Compound  Symmetry  System  Theory  Remark  Result
MnCoNiTl  F-43m  -  HSE06 hybrid DFT  -  theoretical band gap E_g 0.00 eV
Sb3GaS3Se3  R3  on the lattice of In3GaS3Se3  r2SCAN meta-GGA  without LO-TO splitting  ω_max(Γ) 309 cm-1